{"formula": "AlAuAg", "sg": "P-6m2", "xc": "r2SCAN meta-GGA", "N(E_F) with SOC [per eV per atom]": 0.29}
{"formula": "ZrTh2B6C3", "sg": "P6/mmm", "xc": "r2SCAN meta-GGA", "N(E_F) with SOC [per eV per atom]": 0.26}
{"formula": "BiSnBa2P", "sg": "P2_1/m", "xc": "r2SCAN+rVV10", "N(E_F) with SOC [per eV per atom]": 0.06}
{"formula": "PtBa2Sb3", "sg": "Fmmm", "xc": "r2SCAN+rVV10", "N(E_F) with SOC [per eV per atom]": 0.46}
{"formula": "BiBa7S5", "sg": "Cmcm", "xc": "r2SCAN+rVV10", "N(E_F) with SOC [per eV per atom]": 0.21}
{"formula": "PtNiCo4", "sg": "Pmmm", "xc": "r2SCAN meta-GGA", "N(E_F) with SOC [per eV per atom]": 0.94, "cohesive energy with SOC [eV atom⁻¹]": 4.70}
{"formula": "Sn4CoMg", "sg": "I4/mcm", "xc": "r2SCAN meta-GGA", "N(E_F) with SOC [per eV per atom]": 0.31}
{"formula": "Cu7Pt5", "sg": "C222", "xc": "r2SCAN meta-GGA", "N(E_F) with SOC [per eV per atom]": 0.36, "cohesive energy with SOC [eV atom⁻¹]": 4.56}
{"formula": "PdIrLa3", "sg": "P-1", "xc": "r2SCAN meta-GGA", "N(E_F) with SOC [per eV per atom]": 0.88}
{"formula": "NbIr2", "sg": "I41/amd", "xc": "r2SCAN meta-GGA", "N(E_F) with SOC [per eV per atom]": 0.52, "cohesive energy with SOC [eV atom⁻¹]": 7.01}
{"formula": "Zn2PtCa", "sg": "Cmcm", "xc": "r2SCAN meta-GGA", "N(E_F) with SOC [per eV per atom]": 0.46, "cohesive energy with SOC [eV atom⁻¹]": 3.18}
{"formula": "Bi2PtNiY2", "sg": "Pm", "xc": "r2SCAN meta-GGA", "N(E_F) with SOC [per eV per atom]": 0.013}